| Formula | Symmetry | Functional | Bulk modulus B0 [GPa] |
|---|---|---|---|
| PdIn2GeS4 | P1 | DFT-r2SCAN | 58 |